First-principles data

[HSE06] yttrium monosilicide (YSi) [Cmcm, no. 63], lattice fixed to that of LuSi: D(E) averaged from about 0.2 eV below to about 0.2 eV above E_F = 0.390 states/eV per atom, mean carrier speed at the Fermi energy = 5.569 10⁵ m/s
[HSE06] Sr2MgLi [P4mm, no. 99]: D(E) averaged from about 0.2 eV below to about 0.2 eV above E_F = 0.383 states/eV per atom, mean carrier speed at the Fermi energy = 5.501 10⁵ m/s, shear modulus (VRH average) = 10.47 GPa, Young's modulus (Voigt–Reuss–Hill average) = 25.60 GPa, elastic stiffness constant C11 = 28.09 GPa, elastic stiffness constant C12 = 7.41 GPa
[mBEEF] hexagonal CsVCl3 [P63/mmc] (remark: not the ground state): largest atomic spin magnetic moment = 2.685 μ_B; vs experiment: ordered moment 1.9 μB (CsNiCl3 type, single crystal, for V, extrapolated to 0 K)
[HSE06] LaLuV2O8 [I-4m2, no. 119]: computed minimum direct energy gap = 4.640 eV
[r2SCAN] YAgSn2S4 [P2/m]: lattice constant a = 6.851 Å, length of lattice vector b = 4.020 Å, cell length c = 7.114 Å, volumetric mass density = 5.047 g/cm^3, mean nearest-neighbor separation = 2.803 Å, conventional unit-cell parameter β = 109.2 °
[PBEsol] CdMgO2 [P4/mmm, no. 123]: lowest zone-center optical phonon frequency (negative if imaginary) = 133.6 cm⁻¹
[TM] In2Ga3P2Bi3 [R3m, no. 160] (remark: doubtful: it includes the strain energy of another functional's geometry): formation enthalpy = 0.08 eV per atom
[r2SCAN] Pt4TiGa3Ge4 [P-43m, no. 215]: volumetric mass density = 10.38 g/cm^3, mean nearest-neighbor separation = 2.569 Å, lattice constant a = 5.966 Å, mean bond length between the Ti site and its 4 nearest neighbours = 2.541 Å
[PBEsol] RbGeSbBr6 [P312]: lowest zone-center optical phonon frequency (negative if imaginary) = 13.98 cm⁻¹, average high-frequency dielectric constant = 4.074, static refractive index n(0) averaged over directions = 2.018
[SevenNet-l3i5 (machine-learned potential)] Na2MoO2Se2 [C2/c], on the lattice of Na2MoO2S2 (remark: doubtful: it relaxed to a cell whose proportions differ from the given one's by over 8%): lowest zone-center optical phonon frequency (negative if imaginary) = 27.34 cm⁻¹
[PBEsol] MgY2Cu [P4/mmm, no. 123]: product of resistivity and electron mean free path, averaged over directions = 14.41 10⁻¹⁶ Ω m², basal-plane resistivity scaling figure of merit (ρ_0λ) = 14.72 10⁻¹⁶ Ω m², product of resistivity and electron mean free path along the c direction = 13.81 10⁻¹⁶ Ω m², Poisson's ratio ν_H in the Hill approximation = 0.304, longitudinal wave speed c_L in a polycrystal = 4.212 km s⁻¹, polycrystalline transverse sound velocity = 2.237 km s⁻¹
[HSE06] Ca5OSe4 [I-4m2], on the lattice of Cd5OSe4 (remark: without LO-TO splitting): top zone-centre optical mode = 527 cm⁻¹
[PET-MAD-S 1.6 (machine-learned potential)] Zn3Se2Te [Imm2, no. 44]: lowest zone-center optical phonon frequency (negative if imaginary) = 64.21 cm⁻¹, average lattice thermal conductivity at 300 K = 13.74 W m⁻¹ K⁻¹, directionally averaged lattice thermal conductivity at 300 K without isotope scattering = 14.41 W m⁻¹ K⁻¹
[r2SCAN+SOC] BeCuAgSnTe4 [I-4, no. 82] (remark: doubtful: it includes the strain energy of another functional's geometry): mixing energy relative to BeCu2SnTe4 and BeAg2SnTe4 in the I-4 structure = 3.225 meV/atom
[LDA] CdSnSiO5 [C2/c, no. 15], external pressure of 8 GPa: computed minimum direct energy gap = 2.714 eV
[MS-PBEl] BaPdSn [P63/mmc, no. 194], lattice fixed to that of BaCuSn: D(E) averaged from about 0.2 eV below to about 0.2 eV above E_F = 0.938 states/eV per atom